## low-density amorphous InGaZnO4 (5.53 g/cm³), O atom (bonded to 1 In and 3 Zn; to 2 In and 2 Zn without the defect; 2.81 Å from the defect) at an O vacancy (charge 0; the missing O was bonded to 3 In and 1 Ga; nearest metals In at 2.2 Å, Ga at 2.2 Å, In at 2.4 Å, In at 2.8 Å and In at 3.0 Å)
LAK on r²SCAN geometries results
remark: such values missed their lab check; a learned potential made the glass
¹⁷O quadrupolar coupling constant C_Q: 3.15 MHz